First-principles data

* orthorhombic SiC$_3$ (#44): WC (remark: doubtful: it includes the strain energy of another functional's geometry) energy of mixing from Si and C in the P63/mmc structure 335.9 meV/atom